Computed values

| formula | symmetry | functional | result |
|---|---|---|---|
| In4As3S | I-42m | r2SCAN+rVV10 | states at the Fermi level per eV per atom of its element (In 5s) 0.16; states at the Fermi level per eV per atom of its element (In 5p) 0.13; states at the Fermi level per eV per atom of its element (As 4s) 0.064; states at the Fermi level per eV per atom of its element (As 4p) 0.12; states at the Fermi level per eV per atom of its element (S 3p) 0.12 |
| Zr3NbN4 | No. 166 | r2SCAN | states at the Fermi level per eV per atom of its element (Zr 4d) 0.48; states at the Fermi level per eV per atom of its element (Nb 4d) 0.74; states at the Fermi level per eV per atom of its element (N 2p) 0.12 |
| BaMg2In3 | No. 63 | r2SCAN | states at the Fermi level per eV per atom of its element (Ba 5d) 0.81; states at the Fermi level per eV per atom of its element (In 5s) 0.15; states at the Fermi level per eV per atom of its element (In 5p) 0.51 |
| Y4AsSe3 | No. 65 | r2SCAN | states at the Fermi level per eV per atom of its element (Y 4d) 0.71; states at the Fermi level per eV per atom of its element (As 4s) 0.005; states at the Fermi level per eV per atom of its element (As 4p) 0.062; states at the Fermi level per eV per atom of its element (Se 4p) 0.073 |